Calculated properties

1. LiPd<sub>2</sub>Al in Fm-3m, No. 225: r2SCAN meta-GGA density ρ 7.66 g/cm3, energy relative to competing phases -40 meV atom⁻¹, atomisation energy per atom 4.15 eV atom⁻¹, D(E<sub>F</sub>) 0.42 per eV per atom
2. Mg<sub>3</sub>Au in Pnma, No. 62: r2SCAN meta-GGA density ρ 5.42 g/cm3, energy relative to competing phases 25 meV atom⁻¹, atomisation energy per atom 2.55 eV atom⁻¹, D(E<sub>F</sub>) 0.35 per eV per atom